DFT results

When the ScAgGa (11-20) surface in P63/mmc (6.7 Å film) is calculated with GGA-PBEsol, the theoretical Eg is 0.00 eV.

When ordered Sb2AsTe1.5S0.5 in Cm is calculated with rev-vdW-DF2, the theoretical Eg is 0.00 eV.

We ran r²SCAN on the Sr3Bi2 (11-20) surface in P-3m1 (14.1 Å film) and found that its theoretical Eg is 0.49 eV.

When the (110) surface of Ni2P2O7 in C2/m (5.0 Å film) is calculated with r²SCAN (remark: not the ground state), the theoretical Eg is 1.88 eV.

When the HfTa4Si3 (101) surface in I4/mcm (9.0 Å film) is calculated with HSE, the theoretical Eg is 0.00 eV.

We ran HSE on the Hf2TiC2 (001) surface in C2/m (17.6 Å film) and found that its theoretical Eg is 0.00 eV.

When the Sc3NiZn2 (110) surface in P4/mmm (6.8 Å film) is calculated with HSE, the theoretical Eg is 0.00 eV.

We ran r²SCAN on the SrAgBi (11-20) surface in P63mc (4.9 Å film) and found that its theoretical Eg is 0.42 eV.

When HgGaTeI in P3m1 is calculated with HSEsol, the theoretical Eg is 1.46 eV.

When the SrAgCu (11-20) surface in P-6m2 (6.7 Å film) is calculated with HSE, the theoretical Eg is 0.00 eV.

We ran DFT-LDA on the Ru2ZnAl3 (110) surface in P4/mmm (8.8 Å film) and found that its theoretical Eg is 0.00 eV.

We ran r2SCAN+D3(BJ)-ATM on ZrTa2N in P4/nmm and found that its theoretical Eg is 0.00 eV.